DFT results

Formula & Space group & Case & Functional & Remark & E_form [eV] \\
\hline
WMo3Se6Te2 & Pm, no. 6 & neutral tellurium vacancy (V_Te) (next to 2 Mo and 1 W), relative to the pure elements, supercell of 24 atoms & HSE06 & doubtful: it includes the strain energy of another functional's geometry & 2.41 \\
La2PdSi3 & P6/mmm, no. 191 & neutral interstitial lanthanum (La_i), relative to the pure elements, supercell of 24 atoms & PBEsol & - & 3.67 \\
Sr2Zn3Ga4Ge & P-4m2, no. 115 & neutral germanium on the zinc site (Ge_Zn) (4-fold site), relative to the pure elements, supercell of 30 atoms & PBEsol & - & -0.11 \\
W3Mo13 & Amm2 & neutral Mo vacancy (site 3 of 7), 32-atom cell, Mo-rich & r2SCAN+SOC & doubtful: it includes the strain energy of another functional's geometry & 3.23 \\
ScFe2Pt9 & P4/mmm, no. 123 & neutral platinum vacancy (V_Pt) (site 1 of 4), relative to the pure elements, supercell of 24 atoms & PBEsol & not the ground state & 2.03 \\
In2Al5P2As5 & Cm, no. 8 & neutral aluminum vacancy (V_Al) (site 1 of 5), relative to the pure elements, supercell of 42 atoms & r2SCAN+SOC & - & 4.66 \\
MgSn3 & I4/mmm, no. 139 & neutral magnesium vacancy (V_Mg), 32-site supercell, μ_Mg at the Mg-rich limit & rev-vdW-DF2 & doubtful & 0.29 \\
TaPt9Ga2 & P4/mmm & neutral Pt vacancy (site 1 of 4), 24-atom cell, from the pure elements & HSE06 & doubtful: it includes the strain energy of another functional's geometry & 2.17 \\
In3NP2 & Cm, no. 8 & neutral nitrogen vacancy (V_N) (site 1 of 2), relative to the pure elements, supercell of 36 atoms & SevenNet-0 (machine-learned potential) & - & -0.05 \\
Na2PbMnBr6 & R3, no. 146 & neutral lead on the bromine site (Pb_Br) (site 2 of 2), relative to the pure elements, supercell of 30 atoms & LDA & doubtful: it includes the strain energy of another functional's geometry & 4.27 \\
MnAu9Ag2 & P4/mmm, no. 123 & neutral hydrogen at an interstitial site (H_i), relative to the pure elements, supercell of 24 atoms & r2SCAN & not the ground state & 0.97 \\
SrRhCoSi2 & I-4m2, no. 119 & neutral cobalt vacancy (V_Co), relative to the pure elements, supercell of 25 atoms & AM05 & doubtful: it includes the strain energy of another functional's geometry & 2.03 \\
Sr2YS3 & P-3m1, no. 164 & neutral xenon at an interstitial site (Xe_i), relative to the pure elements, supercell of 24 atoms & PBEsol & - & 7.38 \\
ZrWN & P4/nmm, no. 129 & neutral nitrogen vacancy (V_N), relative to the pure elements, supercell of 24 atoms & r2SCAN+D3(BJ)-ATM & - & 0.15 \\
MgZn5S3Te3 & P3m1, no. 156 & neutral sulfur vacancy (V_S) (site 1 of 3), relative to the pure elements, supercell of 36 atoms & HSE06 & doubtful: it includes the strain energy of another functional's geometry & 3.68 \\
Sc5SbTe5 & P-1, no. 2 & neutral tellurium on the scandium site (Te_Sc) (site 2 of 3), relative to the pure elements, supercell of 33 atoms & MACE-MPA-0 (machine-learned potential) & - & 2.81 \\